DFT results

With r²SCAN, we obtain for monoclinic V2Se9 in C2/c an AFM–PM transition temperature TN of 33 K, a width of the magnon spectrum of 113 meV and a minimum spin-wave velocity of 14 km/s.

With r2SCAN shifted to the HSE06 gap, we obtain for tetragonal RbCsCl2F2 in I4mm an Abbe's number of 24.

With r2SCAN+rVV10, we obtain for Sn(100) on KBr(001) (rock salt structure) an interface distance d_int of 3.55 Å.

With r2SCAN with HSE06's opening, we obtain for amorphous SiO2/largely crystalline HfO2 with a layer of Ba oxide (remark: a learned potential made the glass) a computed slab Eg of 4.545 eV.